crystal & symmetry & system & measured & method & result \\
\hline
Zn₆Se₂STe₃ & #157 & - & - & vdW-DF-cx & theoretical E_gap 0.28 eV \\
GeSiCSn & #160 & - & - & PBEsol & near-Fermi-level density of states (DOS, window half-width ≈ 0.4 eV) 0.063 states/eV per atom \\
(010) ScGaAl₂N₄ surface & #8 & film 8.1 angstroms in thickness & - & PBE & ionization potential (IP) 4.95 eV \\
Ga2AlAsSb2 & Imm2 & (100) surface, 4.3 Å film & - & HSE06@PBE & theoretical smallest valence-to-conduction band gap at the same k-point 1.366 eV \\
(0001) A-type scandium oxide surface & - & film 11.1 angstroms in thickness & bulk Sc2O3 (cubic, Ia-3): band gap = 6.0 eV & PBEsol & theoretical E_gap 3.84 eV \\
CdHgIr₂O₆ & #38 & - & - & MACE-MPA-0 (machine-learned potential) & E_form -0.77 eV per atom \\
(111) carbon surface & #227 & 8.2 Å thick hydrogen-passivated film & - & PW91 & CBM depth below vacuum 0.92 eV \\
GeSb2SeTe3 & R3m & neutral Te-on-Sb antisite (site 2 of 2), 28-atom cell, from the pure elements & - & PET-OMAD-S (machine-learned potential) & formation energy E_f 0.04 eV \\